First-principles data

| formula | case | theory | remark | back-bond strength as mean ICOHP before modification, Ir–Ir bonds that stay intact at surface Ir bonding to 1 added F [eV] | mean ICOHP of the intact Ir–Ir back bonds after modification, for surface Ir bonded to 1 added F [eV] |
|---|---|---|---|---|---|
| Ir(100) surface carrying 0.9 adsorbed fluorine atoms per nm², with no termination before adsorption | A = 1.18 nm² per surface cell | r2SCAN+rVV10 | from a provisional projection | -1.62 | -1.48 |